| Crystal | Symmetry | Functional | Interband contribution to ε2 at 0.5 eV | Interband contribution to ε2 at 0.75 eV | Interband contribution to ε2 at 1 eV | Interband contribution to ε2 at 1.25 eV | Interband contribution to ε2 at 1.5 eV | Interband contribution to ε2 at 2 eV |
|---|---|---|---|---|---|---|---|---|
| Cu3Pt | I4/mmm | r²SCAN | 36 | 27 | 22 | 27 | 26 | 18 |